First-principles data

## SiH(NMe2)3 adsorbed on α-cristobalite SiO2(101) with 4.9 single silanols per nm², molecular adsorption, coverage 0.61 nm⁻²
RPBE-D3//r2SCAN+rVV10 results
remark: the same calculation in r2SCAN+rVV10 missed its lab check
ΔE_ads (negative means binding): -0.88 eV

## ZrCp(NMe2)3 adsorbed on Si(100)-(2×1), with one Cl on each dimer atom, coverage 0.85 per nm², intact
r2SCAN+rVV10 results
remark: not checked against measurements; the gap nearly closes, so it's sensitive to the cell and method
ΔE_ads (negative means binding): -0.63 eV